Computed values

PBEsol gives rock-salt zinc telluride a density of electronic states g(E) within roughly 0.2 eV on either side of the Fermi level of 0.505 states/eV per atom and a mean carrier speed at the Fermi energy of 6.704 10⁵ m/s.
BLYP gives PdNi5Fe (space group Imm2) a density of electronic states g(E) within roughly 0.2 eV on either side of the Fermi level of 1.248 states/eV per atom, a spin polarization around the Fermi energy of -75.87 % and a maximum site-projected spin moment of 2.760 μ_B.